DFT results

We ran r²SCAN+rVV10 on Ti_5 on the α-cristobalite SiO2(101) surface, surface F concentration 4.9 nm⁻² (lowest-energy isomer identified, without surface reaction) (remark: this method missed its lab check; may include a change of the surface itself; rests on an intact structure that is metastable against reacting with the surface) and found that its single-atom removal energy, referenced to an isolated adatom on the surface is 2.93 eV. We ran rev-vdW-DF2 on a 4-atom Ru cluster on Si(111), with one CH3 on each top Si atom (lowest form found, unreacted with the surface) (remark: the same calculation in r2SCAN+rVV10 missed its lab check; may include a change of the surface itself; an atom lies within the surface; includes the cost of raising sunken adatoms to the surface; rests on an intact structure that is metastable against reacting with the surface) and found that its single-atom removal energy, referenced to an isolated adatom on the surface is 0.04 eV. When a 3-atom rhodium nucleus on the clean α-MoO3(010) surface (lowest-energy isomer identified, without surface reaction) is calculated with r²SCAN+rVV10 (remark: this method missed its lab check; an atom lies within the surface), the single-atom removal energy, referenced to an isolated adatom on the surface is 0.33 eV. When a 5-atom molybdenum nucleus on the clean GaN(10-10) surface (lowest-energy isomer identified, without surface reaction) is calculated with DFT (PBEsol) (remark: the same calculation in r2SCAN+rVV10 missed its lab check; rests on an intact structure that is metastable against reacting with the surface), the single-atom removal energy, referenced to an isolated adatom on the surface is 2.25 eV and the E_3 + E_2 − E_N (adsorbed clusters, N the total number of atoms) is 1.98 eV. When Ag_5 on clean Ti-terminated TiN(111) (lowest-energy isomer identified, without surface reaction) is calculated with r²SCAN+rVV10 (remark: this method missed its lab check; a larger cell may hold a lower, longer shape; the program warned about an electronic state; the slab's magnetism may be an artefact), the single-atom removal energy, referenced to an isolated adatom on the surface is 0.27 eV. We ran r²SCAN+rVV10 on W_3 cluster on uncovered β-Si3N4(0001) (lowest-energy isomer identified, without surface reaction) (remark: this method missed its lab check; an atom lies within the surface; rests on an intact structure that is metastable against reacting with the surface; the surface is metastable, as it has a lower form) and found that its single-atom removal energy, referenced to an isolated adatom on the surface is 0.39 eV. When Ni_3 cluster on 1L-WSe2 (lowest-energy isomer identified, without surface reaction) is calculated with rev-vdW-DF2 (remark: the same calculation in r2SCAN+rVV10 missed its lab check; an atom lies within the surface; rests on an intact structure that is metastable against reacting with the surface; the flat form isn't level), the single-atom removal energy, referenced to an isolated adatom on the surface is 0.35 eV. We ran DFT (PBEsol) on Rh_4 cluster on 1L-MoS2 (lowest-energy isomer identified, without surface reaction) (remark: the same calculation in r2SCAN+rVV10 missed its lab check; rests on an intact structure that is metastable against reacting with the surface) and found that its single-atom removal energy, referenced to an isolated adatom on the surface is 0.94 eV. When Ni_n (n = 5) on O-precovered Ru(0001) (¼ ML O in hcp hollows, 2×2 periodicity) (lowest-energy isomer identified, without surface reaction) is calculated with r²SCAN+rVV10 (remark: this method missed its lab check; rests on an intact structure that is metastable against reacting with the surface; the program warned about an electronic state; the slab's magnetism may be an artefact), the single-atom removal energy, referenced to an isolated adatom on the surface is 0.70 eV. We ran RPBE on a 6-atom iridium nucleus on the clean TaC(100) surface (lowest-energy isomer identified, without surface reaction) (remark: the same calculation in r2SCAN+rVV10 missed its lab check; a larger cell may hold a lower, longer shape) and found that its single-atom removal energy, referenced to an isolated adatom on the surface is 0.71 eV. When a 4-atom Ru cluster on bare TiC(100) (lowest form found, unreacted with the surface) is calculated with r²SCAN+rVV10 (remark: this method missed its lab check; a much lower form may have been missed; rests on an intact structure that is metastable against reacting with the surface), the single-atom removal energy, referenced to an isolated adatom on the surface is 2.42 eV. We ran r²SCAN+rVV10 on Al6 cluster on Ir(111) (lowest-energy isomer identified, without surface reaction) (remark: this method missed its lab check; a larger cell may hold a lower, longer shape) and found that its single-atom removal energy, referenced to an isolated adatom on the surface is 0.53 eV.